First-principles data

Fm-3m CaTe(100) on P21/c As2Se3(010) by r2SCAN+rVV10 → W$_{sep}$ 0.30 J m-2, minimum interfacial distance 3.25 angstrom, interfacial dipole -0.12 eV
ScAlN$_{2}$(010) [wurtzite (10-10)] with a TiPtGe(110) overlayer by r2SCAN+rVV10 with HSE06 band edges → barrier height for holes going from TiPtGe to ScAlN$_{2}$ 1.90 eV, barrier height for electrons going from ScAlN$_{2}$ to TiPtGe -0.81 eV
NdHg(110) on ZnO(11$\bar{2}$0) by r2SCAN+rVV10 with HSE06 band edges (remark: this method failed a lab check: a barrier's change between two metals on one substrate; 4f levels left out) → Schottky barrier height for electrons -0.30 eV, Schottky barrier height for holes 2.82 eV
CuInSe$_{2}$(101) with an AgInS$_{2}$(101) overlayer by r2SCAN+rVV10 with HSE06 band edges (remark: not checked against measurements) → barrier height for holes going from AgInS$_{2}$ to CuInSe$_{2}$ -0.62 eV, barrier height for electrons going from CuInSe$_{2}$ to AgInS$_{2}$ 0.09 eV